{"formula": "O-vacancy defect near the interface between GeO₂ and Ge(001)", "case": "0.4 Å from interface 1 in a-GeO₂, coordinated by 2 Ge", "xc": "r²SCAN", "remark": "one site in one model; not converged with the cell's size; the same calculation in HSE06 missed its lab check", "disproportionation energy U_eff for 2 D^q → D^(q+1) + D^(q−1), q = +1 [eV]": -0.25}
{"formula": "Ge(111) slab with a single H atom adsorbed on every top-layer atom", "case": "band of the antisymmetric Mo-O stretch of O bonded to Mo (one mode per cell) at the reacting site after the step Ge-H* + MoO2Cl2 → Ge-MoO2Cl* + HCl, in-plane cell area of 1.2 nm²", "xc": "rev-vdW-DF2", "remark": "the product may have lower forms", "average length of the stretching bonds [Å]": 1.700}
{"formula": "free-standing (100) slab of polar orthorhombic (Pca21) Hf₀.₅Zr₀.₅O₂ with 6 cation layers", "case": "polarization along c, layer-ordered Hf/Zr, 1×2 surface cell, clean faces, 1 Mg on Hf sites and 1 O vacancy per 51 Å², dopants in the second cation layer on the side whose vacuum level was lower in the undoped film", "xc": "PBEsol on r2SCAN+rVV10 geometries", "remark": "not checked against measurements", "ΔE_sol for host + rock-salt MgO → Mg-doped host + monoclinic HfO₂ [eV per Mg]": 0.690, "vacuum-level offset relative to its undoped value (high-E_vac face minus low-E_vac face, labelled prior to doping) [eV]": -0.21}
{"formula": "Zn(C₂H₅)₂ adsorbed on the Mo(110) surface precovered with 5.3 × 10^14 I atoms/cm²", "case": "in-plane cell area 1.12 nm²", "xc": "rev-vdW-DF2", "net adsorbate charge (Bader partitioning of the electron density) [e]": -0.32, "ΔΦ (after minus before adsorption) [eV]": -0.06, "wavenumber of the stiffest harmonic adsorbate mode [1/cm]": 3001}
{"formula": "rock-salt AlN co-doped with 16.7 at.% Ga and 16.7 at.% Lu (cation basis)", "case": "stress-free, Al₃₂Ga₈Lu₈N₄₈ SQS supercell, one configuration", "xc": "r2SCAN+rVV10", "mean qB(Al) [e]": 2.52, "mean qB(Lu) [e]": 1.96, "mean qB(Ga) [e]": 1.71, "mean qB(N) [e]": -2.29}
{"formula": "free-standing (111) slab of polar orthorhombic (Pca21) Hf₀.₅Zr₀.₅O₂ with 6 cation layers", "case": "polar axis c, Hf and Zr in alternate planes, with 1 × (OH⁻ added on the positive face and H⁺ added on the negative face), doped with 2 Gd for Hf and 1 O vacancy per 45 Å² cell, dopants in the middle layers", "xc": "one-shot HSE06 on r2SCAN+rVV10 orbitals and geometries", "remark": "not checked against measurements; the doped film is only metastable", "E_sol (from bixbyite Gd₂O₃, releasing m-HfO₂) [eV per Gd]": 0.207}
{"formula": "monoclinic HfO₂", "sg": "P2₁/c, monoclinic", "case": "niobium-lanthanum pair (Nb_Hf–La_Hf), charge +2, spin 1, about C1 symmetry, nucleus: Hf with 7 O at 2.00 to 2.42 Å, 7.44 Å from the atom with the most spin", "xc": "PBEsol on HSE06 geometries", "remark": "the isotropic part lacks core polarization", "isotropic hyperfine coupling constant of ¹⁷⁷Hf [MHz]": -8.35, "axial part (A∥ − A_iso)/2 of the ¹⁷⁷Hf hyperfine tensor [MHz]": 0.62}
{"formula": "the reaction Rh(acac)3* → Rh(acac)2* + acac* on Rh(111) precovered with 5.7 CO per nm²", "case": "1.57 nm² cell, acac: acetylacetonate", "xc": "optB88-vdW//rev-vdW-DF2", "remark": "the same calculation in rev-vdW-DF2 missed its lab check on clean surfaces' barriers; the saddle has no imaginary mode on a rigid slab; DFT didn't follow the whole path", "Ea from the adsorbed reactant [eV]": 1.37}
{"formula": "amorphous indium-gallium oxide (1:1 In:Ga)", "case": "Ga atom (bonded to 5 O; 3.22 Å from the defect) at interstitial H (charge +1; as a hydroxyl; nearest metals Ga at 2.5 Å, In at 2.6 Å, Ga at 2.6 Å, Ga at 2.7 Å and In at 2.8 Å)", "xc": "HSE06 on r2SCAN geometries", "remark": "such values missed their lab check; a learned potential made the glass; includes a lasting rearrangement of the glass", "C_Q(⁷¹Ga) [MHz]": -18.4}
{"formula": "H-terminated Si₀.₅Ge₀.₅(100)-(2×1) (one H per dimer atom)", "case": "recoil ejection of SiH from the surface, outward normal kick, whole SiH moiety, anchored by 2 Si-Si and 1 Si-Ge back-bonds, Si 1.54 Å below the highest atom, 1.22 nm² cell, 0 K", "xc": "r²SCAN", "mean Si-Si anchoring bond length, pre-kick [Å]": 2.35, "interatomic distance in the Si–Ge bond to the surface before momentum transfer [Å]": 2.46, "Si-H interatomic distance within the group, before the kick [Å]": 1.49, "net Bader charge on the group before the kick [e]": 0.05}
{"formula": "polar o-Hf₀.₅Zr₀.₅O₂ co-doped on the cation sublattice with Y (6.25%) and P (6.25%)", "case": "stress-free, Hf₁₄Zr₁₄Y₂P₂O₆₄ SQS supercell, one configuration", "xc": "LDA", "remark": "not checked against measurements", "arithmetic mean of the Voigt and Reuss bulk moduli [GPa]": 195, "shear modulus G (VRH) [GPa]": 88}
{"formula": "AlN:In,Y (16.7 and 16.7 cat%, respectively), layered hexagonal structure with the layers fixed flat", "case": "stress-free, Al₃₂In₈Y₈N₄₈ SQS supercell, one configuration", "xc": "r2SCAN+rVV10", "effective coordination number of N": 4.0, "mean N bond length [Å]": 2.016}
{"formula": "clean rutile SnO₂(110) slab", "case": "ordered monolayer of the carboxylic acid C12H22O2 (R-COOH → RCOO* + H*, R = undec-10-enyl, H* on a surface anion), Γ = 3.11 molecules nm⁻², 2/cell", "xc": "rev-vdW-DF2", "remark": "this kind of calculation missed its lab check; sensitive to the slab's thickness", "film thickness from the topmost atom of the uncoated substrate to the topmost atom of the monolayer, ignoring hydrogen [Å]": 9.8}
{"formula": "cubic Sc₂O₃", "sg": "Ia3̄, cubic", "case": "Cuᵢ diffusion, path: the lowest for long-range travel, charge +2", "xc": "HSE06", "remark": "not checked against measurements", "migration barrier [eV]": 0.85}
{"formula": "wurtzite GaN", "sg": "P6₃mc, hexagonal", "case": "silicon-manganese pair (Si_Ga–Mn_Ga), charge 0, spin 5/2, about Cs symmetry, nucleus: Ga with 4 N at 1.90 to 2.03 Å, 3.17 Å from the atom with the most spin, mean of 2 alike", "xc": "r2SCAN on HSE06 geometries", "remark": "the isotropic part lacks core polarization; in a test radical the isotropic part was over 25% off the all-electron value", "isotropic hf interaction constant a of ⁶⁹Ga [MHz]": 11.0, "⁶⁹Ga anisotropic hyperfine parameter b (A∥ = a + 2b) [MHz]": 0.60}
{"formula": "gaseous ScCp2(SH)", "case": "name: bis(cyclopentadienyl)(sulfanyl)scandium", "xc": "G0W0@ωB97X-D3(BJ)//ωB97X-D3(BJ)", "remark": "not checked against measurements", "ionization energy of occupied level 13, counted from the highest, degenerate levels grouped [eV]": 20.6, "ionization energy of occupied level 14, counted from the highest, degenerate levels grouped [eV]": 22.6, "ionization energy of occupied level 15, counted from the highest, degenerate levels grouped [eV]": 27.1, "ionization energy of occupied level 16, counted from the highest, degenerate levels grouped [eV]": 37.8}
{"formula": "H interstitial in amorphous In-W-Zn-O (In:W:Zn = 3:1:2)", "case": "155-atom model no. 5", "xc": "DD-PBE0 + transition-state theory with r2SCAN prefactors", "remark": "a learned potential made the glass; the activation energy is too high, to judge by measurements on In-Ga-Zn oxides", "base-10 logarithm of the defect diffusivity in cm²/s at 100 °C in the +1 charge state": -17.6, "base-10 logarithm of the defect diffusivity in cm²/s at 200 °C in the +1 charge state": -14.3, "base-10 logarithm of the defect diffusivity in cm²/s at 300 °C in the +1 charge state": -12.2, "base-10 logarithm of the defect diffusivity in cm²/s at 400 °C in the +1 charge state": -10.7}
{"formula": "a-HfO₂/1L-WSe₂ heterostructure", "case": "O atom (bonded to 3 Hf at 1.99 to 2.18 Å; 3.2 Å from the defect's centre; 6.3 Å into the amorphous HfO2 from the other interface) at an O vacancy (charge +2; 6.4 Å into the amorphous HfO2 from the interface) in a stack", "xc": "HSE06 ΔSCF on HSE06+D3(BJ) geometries", "remark": "atoms' shifts narrowly missed their lab check; one small model of the interface; includes a wider rearrangement of the stack; an unsure alignment; atoms move off their sites; the defect has rebonded away from its first site", "ΔEB(O 1s) relative to the same atom in the defect-free system [eV]": 0.52}
{"formula": "gaseous GeH2(NH2)", "case": "name: amidodihydridogermanium", "xc": "binary-encounter-Bethe (BEB) theory on G0W0 levels//ωB97X-D3(BJ)", "remark": "not checked against measurements", "8 eV total electron ionisation (EI) cross-section [Å²]": 0.0123, "10 eV total electron ionisation (EI) cross-section [Å²]": 0.312, "12 eV total electron ionisation (EI) cross-section [Å²]": 0.720, "15 eV total electron ionisation (EI) cross-section [Å²]": 1.80, "20 eV total electron ionisation (EI) cross-section [Å²]": 3.54, "30 eV total electron ionisation (EI) cross-section [Å²]": 5.85}
{"formula": "bilayer of H-MoSTe (S-Mo-Te from the bottom) on H-MoSTe (Te-Mo-S from the bottom) in AbA BaB stacking", "case": "stacking sequence read from the bottom up, capital letters denote anions", "xc": "LDA", "remark": "not checked against measurements", "energy of the valence band top measured from the vacuum level above [eV]": -3.841, "conduction band minimum relative to the top vacuum level [eV]": -3.636}
{"formula": "amorphous indium gallium zinc oxide with an atomic ratio of In:Ga:Zn = 3:1:2", "case": "In atom (bonded to 6 O; 3.68 Å from the defect) at interstitial H (charge -1; as a hydroxyl; nearest metals Ga at 2.3 Å, Zn at 2.6 Å, In at 2.7 Å, Ga at 2.8 Å and In at 2.8 Å)", "xc": "HSE06 on r2SCAN geometries", "remark": "such values missed their lab check, which had only other elements; a learned potential made the glass; it may ionize in a larger cell; metals trap two of the electrons, and in HSE06 such forms are almost never as stable as charge +1; the sign means little, as η is near 1", "C_Q(¹¹⁵In) [MHz]": -187}
{"formula": "the reaction Mo(N(CH3)2)3(NH3)* → Mo(HN(CH3)2)(N(CH3)2)2(NH2)* on Mo/N-terminated β-Mo2N(001)", "xc": "rev-vdW-DF2", "remark": "this method missed its lab check; only an estimate, as no saddle converged; further bonds break past the saddle", "Ea from the adsorbed reactant [eV]": 1.09}
{"formula": "a regular Si-Si bond with added O near the interface of Si4O5N2 on Si(001)", "case": "0.1 Å into the amorphous Si4O5N2 from interface 2", "xc": "HSE06", "remark": "one site in one model; a metastable level; this method missed its lab check", "(+2/+1) charge transition level above the Si VBM [eV]": 0.09}
{"formula": "zinc-blende GaAs", "sg": "F-43m", "case": "N on As's site next to Zn on Ga's site, charge -1, atom: As with 3 Ga at 2.43 to 2.46 Å and 1 Zn at 2.51 Å, 2.5 Å from the defect", "xc": "HSE06 ΔSCF on r2SCAN geometries", "remark": "such values missed their lab check; one k-point can split like atoms by about 0.3 eV", "As 3d core-level shift (CLS) referenced to the ideal bulk crystal [eV]": -0.54}